RPBE//rev-vdW-DF2 gives the reaction SiCl3* → SiCl2* + Cl* on Rh(111) an activation barrier from the adsorbed reactant of 0.15 eV.
PBEsol ΔSCF on r²SCAN+rVV10 geometries predicts that an O atom (bonded to C and Hf; accepting an H bond from O) of intact adsorbed Hf(OMe)4 on hydroxyl-covered monoclinic HfO₂(1̄11) with OH densities of 2.3 nm⁻² (terminal) and 2.3 nm⁻² (bridging) (adsorbed at an areal density of 0.76/nm²) (remark: its lab check passed, but had no case like this; a bond of the surface opens) has a core-level O 1s binding energy (from the vacuum level of the adsorbate-free surface, calibrated to one measured line) of 536.14 eV and a core-level O 1s binding-energy shift (relative to the substrate's own line) of 0.79 eV.
DD-PBE0 on HSE06 geometries predicts that a vacancy of Ga in wurtzite GaN (space group P63mc) (charge -2, spin 1/2, about Cs symmetry, nucleus: Ga with 4 N at 1.92 to 1.95 Å, 1.93 Å from the atom with the most spin) (remark: the isotropic part lacks core polarization) has an isotropic ⁶⁹Ga hyperfine coupling a of -92.4 MHz and an axial ⁶⁹Ga hyperfine coupling b (A∥ = a + 2b) of 3.16 MHz.
PBEsol ΔSCF on r²SCAN+rVV10 geometries gives a C atom (bonded to H, 2 C and Mo; one of 6 alike) of intact adsorbed Mo(C6H6)2 on bare Mo(110) (coverage 0.89 per nm²) (remark: its lab check passed, but had no case like this; partly dissociated, with a bond stretched by over 18%; at best metastable, as a reacted form is lower) a core-level C 1s binding energy (from the Fermi level, calibrated to one measured line) of 284.70 eV.
transition-state theory on rev-vdW-DF2//r²SCAN+rVV10 predicts that the reaction [C4H9O3P]H* + Ru(EtCp)2 → [C4H9O3P]Ru(EtCp)* + EtCpH (Ru(EtCp)2 = bis(ethylcyclopentadienyl)ruthenium) at a full inhibitor layer of butylphosphonic acid (bound by BuPO3H2 + OH* → PC4H10O3* + H2O; 0.7 per nm²) on methylated amorphous SiO2 (a model of SiOCH), with 2.8 Si-CH3 and 1.4 OH per nm² (1.45 nm² cell, gas at 10 Pa) (remark: not checked against measurements; one patch of a glass that a learned potential made; the slab may have a lower form; with estimated vibrations) has a Arrhenius activation energy of the reaction from the adsorbed state (250 °C) of 1.80 eV, a log10 of the rate constant of the reaction from the adsorbed state in s⁻¹ (250 °C) of -4.2, a log10 of the reverse rate constant in s⁻¹ (250 °C) of 5.3, a Arrhenius activation energy of desorption of the gaseous product (250 °C) of 1.34 eV, a log10 of the rate constant of desorption of the gaseous product in s⁻¹ (250 °C) of 6.4 and a log10 of the reaction probability per collision (250 °C) of -15.6.
DFT (r2SCAN) predicts that Si at the Mo(110)/N-terminated wurtzite AlN(0001̄) coincidence interface (0.84 nm² of interface per solute atom, surface cell ratio 6:5, relative rotation 19.5°, residual AlN strain 1.4% / -0.6%) (remark: this method missed its lab check; an idealized interface, with no sites tried inside the AlN) has a Rice-Wang change in the work of separation per solute atom (negative if embrittling) (solute on the Mo fracture surface) of -0.71 eV and a change in the work of separation per area (solute on the Mo fracture surface) of -0.14 J/m².
RPBE on r²SCAN geometries predicts that one impact of a neutral 14.3 eV Xe atom on bare Pt(111) surface (incidence angle 45° from the surface normal, impact parameters 1.30 and 0.93 Å to two top-layer Pt atoms, slab at 0 K, at peak force on the projectile) (remark: not checked against measurements; one trajectory, not a mean) has a potential energy (relative to the slab at rest and the projectile far away) of 6.44 eV.
hybrid DFT (HSE06) predicts that a Ge_Se center in ZnSe has a distance from the Ge atom to its nearest neighbour, Zn (charge -1) of 2.35 Å, a displacement of the Ge atom from the lattice site (charge -1) of 0.10 Å, a distance from the Ge atom to its nearest neighbour, Zn (charge -2) of 2.32 Å and a displacement of the Ge atom from the lattice site (charge -2) of 0.05 Å.
r²SCAN + spin-orbit coupling + Boltzmann transport with a constant mean free path gives CsHg₂ (space group #74) (r2SCAN-relaxed structure, a < b < c) (remark: the same calculation in r2SCAN missed its lab check) an apparent carrier density from the size of the mean Hall coefficient at 295 K of 4.35 ×10²² cm⁻³ and a Hall mobility at 295 K per nm of mean free path of 0.428 cm²/(V s).
HSE06 ΔSCF on r²SCAN+rVV10 geometries predicts that a Cl atom (bonded to Si; accepting an H bond from O; one of 3 alike) of intact adsorbed SiCl4 on amorphous InGaZnO₄ surface with OH at an areal density of 6.9 nm⁻² (adsorbed at an areal density of 0.86/nm²) (remark: not checked against measurements; one small patch, and a learned potential made the glass; the surface is metastable, as it has a lower form; at best metastable, as a reacted form is lower) has a core-level Cl 2p3/2 binding-energy shift (relative to Cl bonded to Si in gaseous SiCl4) of -2.98 eV.
ωB97M-V without VV10//ωB97X-D3(BJ) predicts that gaseous Mn(MeCp)(CO)3 (name: tricarbonyl(methylcyclopentadienyl)manganese) (remark: not checked against measurements) has a mean static electronic polarizability of 19.7 Å³.
LAK with a full core hole on r²SCAN geometries gives an O atom (neighbours Zn at 1.88 Å (which has 3 O), Ga at 1.97 Å (4 O), Zn at 2.04 Å (4 O), Zn at 2.07 Å (4 O); 2.38 Å from the defect) at an O vacancy (charge +2; the missing O was bonded to 1 Ga and 3 Zn; nearest metals Ga at 2.1 Å, Zn at 2.4 Å, Zn at 2.4 Å, Zn at 2.6 Å and Zn at 2.9 Å) in amorphous oxide with a metal composition of In:Ga:Zn = 1:3:6 (remark: such values missed their lab check; a learned potential made the glass; includes a lasting rearrangement of the glass) a shift of the onset of the O K-edge absorption (relative to the same atom without the defect) of 0.37 eV and a shift of the centroid of the O K-edge absorption (relative to the same atom without the defect) of -0.33 eV.
DFT-PBEsol gives the band of the bend of SiH bonded to three Si (2 modes per cell) at the reacting site after the step Si-H* + MoO2Cl2 → Si-MoO2Cl* + HCl on H-passivated Si(100)-2×1 surface made up of H–Si–Si–H dimers (cell area 1.2 nm²) (remark: not checked against measurements; the product may have lower forms; rough, from few k-points) an infrared intensity (per cell, summed over both in-plane directions) of 530 km/mol.
LAK on r²SCAN geometries gives an O atom (neighbours Ga at 1.78 Å (which has 3 O), In at 2.09 Å (6 O), In at 2.19 Å (6 O); 3.19 Å from the defect) at an O vacancy holding one H (charge 0; as H on metal; the missing O was bonded to 1 In and 2 Ga; nearest metals In at 1.9 Å, Ga at 2.0 Å, Ga at 2.3 Å, Ga at 3.2 Å and Ga at 3.6 Å) in amorphous In-Ga oxide (In:Ga = 1:5) (remark: not checked against measurements; a learned potential made the glass; this form is never the stable one in HSE06) an isotropic ¹⁷O hyperfine coupling of -16.3 MHz, a principal ¹⁷O hyperfine value (smallest in size) of -7.1 MHz, a principal ¹⁷O hyperfine value (middle in size) of -7.6 MHz and a principal ¹⁷O hyperfine value (largest in size) of -34.0 MHz.
RPBE predicts that the Al_Sc substitutional defect at the Al₃Sc(111)/Ti(0001) coincidence-lattice interface (a single antisite atom per 0.87 nm², 1:4 in-plane cell ratio, misoriented by 0°, Ti strained -1.6%/-1.6%) (remark: the same calculation in r2SCAN missed its lab check; an idealized interface, with no sites tried inside the Ti; the conductor would break within itself first) has a Rice-Wang change in the work of separation per antisite atom (negative if embrittling) (antisite atom on the Al3Sc fracture surface) of 0.70 eV.
optB88-vdW//rev-vdW-DF2 gives adsorbed H₂ on Ru(0001) (cyclopentadienyl precoverage 2.5 nm⁻²) (surface cell area 1.59 nm²) (remark: the same calculation in rev-vdW-DF2 missed its lab check on clean surfaces; an adsorbed state may be short-lived; it may split as it lands; the clean surface's cell may differ in width) a change in adsorption energy from the clean surface (positive if weaker) of 0.09 eV.